First-principles data

formula	symmetry	theory	remark	result
In4AlGaP4Sb2	Cm, No. 8	LAK	doubtful: it includes the strain energy of another functional's geometry	energy of formation -0.41 eV/atom
Ti3RhCo5Ir3	P2/m	r2SCAN	-	shear modulus (Hill average) 139.9 GPa; Young's modulus (Hill average) 356.6 GPa; energy of mixing from Ti3RhCo8 and Ti3RhIr8 in the P2/m structure 47.47 meV/atom; Poisson's ratio (Hill average) 0.275; longitudinal speed of sound in a polycrystal 6.049 km/s; transverse speed of sound in a polycrystal 3.371 km/s